Simulation summary

Q: What does r2SCAN+rVV10 give for Y3PTe2 in C2/m?
A: The formation energy is -1.74 eV/atom.

Task: estimate the r2SCAN+rVV10 result for Sr8IrPd2 in C2/m.
Answer: formation energy -0.21 eV/atom

Task: estimate the DFT-r2SCAN result for ZrPd6Zn5 in Cmmm.
Answer: formation energy -0.60 eV/atom

Q: What does DFT-r2SCAN give for LaNi$_{9}$Si$_{2}$ in I4$_{1}$/amd?
A: The formation energy is -0.43 eV/atom.